Simulation summary

Q: What does r2SCAN meta-GGA give for orthorhombic indium monosulfide (Cmcm)?
A: The density of states within about 0.4 eV of the Fermi energy is 0.330 states/eV per atom.